* YNb3P6O24 in R3: r2SCAN meta-GGA density of states effective mass for electrons 10 m₀, effective density of states in the conduction band at 300 K 8.5e+20 cm^-3, E_CB2 − E_CB1 0.00 eV, m_h* 13 m₀, DOS effective mass m*_DOS (holes) 17 m₀, effective density of states at the valence band edge at 300 K 1.8e+21 cm^-3
* Cs3La2CeS6 in C2/m: r2SCAN+rVV10 density of states effective mass for electrons 1.0 m₀, effective density of states in the conduction band at 300 K 2.6e+19 cm^-3, energy distance to the next-lowest conduction band with the same spin orientation 0.18 eV, energy distance to the bottom of the conduction band of opposite spin 0.04 eV, DOS effective mass m*_DOS (holes) 19 m₀, effective density of states at the valence band edge at 300 K 2e+21 cm^-3
* Na3PrCl6 in R3: r2SCAN+rVV10 density of states effective mass for electrons 11 m₀, effective density of states in the conduction band at 300 K 8.7e+20 cm^-3, E_CB2 − E_CB1 0.02 eV, m_h* 9.1 m₀, DOS effective mass m*_DOS (holes) 11 m₀, effective density of states at the valence band edge at 300 K 8.6e+20 cm^-3
* KMgInCl4 in P21/m: r2SCAN+rVV10 density of states effective mass for electrons 1.2 m₀, effective density of states in the conduction band at 300 K 3.4e+19 cm^-3, E_CB2 − E_CB1 0.00 eV, m_h* 2.0 m₀, DOS effective mass m*_DOS (holes) 3.3 m₀, effective density of states at the valence band edge at 300 K 1.5e+20 cm^-3